Computed values

formula & system & theory & remark & result \\
\hline
α-phase Al$_{2}$O$_{3}$(0001) surface after hydroxylation, with an areal density of bridging OH of 15.3 nm⁻² & reaction O-H* + Cu(dmap)2 → O-Cu(dmap)* + Hdmap (first ligand exchange; dmap = 1-dimethylamino-2-propoxo), 1.37 nm² cell & r2SCAN+rVV10 & - & d(H–O) at the TS (bond formed) 1.32 angstrom; d(Cu–O) at the TS (bond formed) 1.93 angstrom; d(O–H) at the TS (bond cleaved) 1.12 angstrom; d(Cu–O) at the TS (bond cleaved) 1.96 angstrom; d(Cu–N) at the TS (bond cleaved) 2.15 angstrom; lower bound on the imaginary frequency of the transition state 113 cm-1 \\
SiO$_{2}$(101) (α-cristobalite, 4.9 single silanols/nm²) & reaction O-Zr(NEtMe)3* + H2O + H2O → O-Zr(NEtMe)2(OH)* + HNEtMe + H2O (co-reactant's ligand exchange; following O-H* + Zr(NEtMe)4 → O-Zr(NEtMe)3* + HNEtMe; the grafted Zr is bonded to one O and one OH of the surface), 1.63 nm² cell & r2SCAN+rVV10 & other bonds change too & TS bond length of the new H-O bond 1.44 angstrom; TS bond length of the new H-N bond 1.38 angstrom; TS bond length of the new Zr-O bond 2.28 angstrom; interatomic O-H distance at the TS for the shorter of two bonds that break 1.06 angstrom; transition-state O-H bond length, longer of the two bonds broken 1.16 angstrom; TS bond length of the scissile Zr-N bond 2.21 angstrom \\